Compound	Symmetry	System	Theory	Result
Ba5YC6	C2/m	-	PBEsol	volume 22 A^3/atom
Sr2GeO4	Ama2	-	PBEsol	volume 15 A^3/atom
CoNiPd2 intermetallic	P-6m2, No. 187	-	SevenNet-l3i5 (machine-learned potential)	VRH shear modulus G 55.24 GPa; E_Hill 149.7 GPa; elastic constant C11 248.6 GPa; elastic constant C12 143.0 GPa; elastic constant C13 117.4 GPa; elastic constant C33 292.4 GPa
Co4Ni5Pt	Amm2	+5.4% shear strain between [100] and [001]	r2SCAN	magnetic moment 1.1 Bohr magnetons per atom